Calculated properties

a-InGaO (In:Ga = 1:2), O atom (bonded to 4 In at 2.18 to 2.31 Å), quenched, defect-free, sample ID 8 by LAK on r2SCAN geometries (remark: such values missed their lab check; a learned potential made the glass) → C_Q (e²qQ/h) of ¹⁷O 4.39 MHz
a-InGaO (In:Ga = 1:5), O atom (bonded to 3 Ga; 2.50 Å from the defect) at an O vacancy (charge 0; the missing O was bonded to 4 Ga; nearest metals Ga at 1.9 Å, Ga at 1.9 Å, Ga at 2.4 Å, Ga at 2.8 Å and Ga at 3.1 Å) by r²SCAN (remark: such values missed their lab check; a learned potential made the glass; includes a lasting rearrangement of the glass) → C_Q (e²qQ/h) of ¹⁷O 5.24 MHz, electric field gradient asymmetry parameter 0.08
a-InGaO (In:Ga = 1:1), O atom (bonded to 2 In and 1 Ga; 3.17 Å from the defect) at an O vacancy with one H 2.1 Å away (charge -1; as H on metal; the missing O was bonded to 1 In and 2 Ga; the metals nearest to the vacant site are Ga at 1.4 Å, In at 1.7 Å, Ga at 2.5 Å, Ga at 3.4 Å and Ga at 3.4 Å) by LAK on r2SCAN geometries (remark: such values missed their lab check; a learned potential made the glass; the structure isn't a minimum in HSE06; metals trap two of the electrons, and in HSE06 such forms are almost never as stable as charge +1) → C_Q (e²qQ/h) of ¹⁷O 4.75 MHz
a-InZnO (In:Zn = 2:1), O atom (bonded to 4 In; 3.00 Å from the defect) at an O vacancy (charge 0; the missing O was bonded to 3 In and 1 Zn; nearest metals In at 1.2 Å, In at 2.2 Å, In at 2.4 Å, Zn at 2.6 Å and In at 3.6 Å) by LAK on r2SCAN geometries (remark: such values missed their lab check; a learned potential made the glass; it may ionize in a larger cell) → C_Q (e²qQ/h) of ¹⁷O -1.95 MHz